Compound, Symmetry, Case, Functional, Result
SnGeTe2, -, isolated sheet, r²SCAN+rVV10, cell length a 4.121 Å; average nearest-neighbor distance 2.847 Å; height difference Δz between the highest and lowest atoms 5.481 Å
trigonal SrMgNi2Si2, No. 164, -, r²SCAN, cell length a 4.105 Å; c-axis length 7.177 Å; volumetric mass density 4.525 g/cm^3; average nearest-neighbor distance 2.555 Å; mean Ni–neighbor distance (7 nearest neighbors) 2.471 Å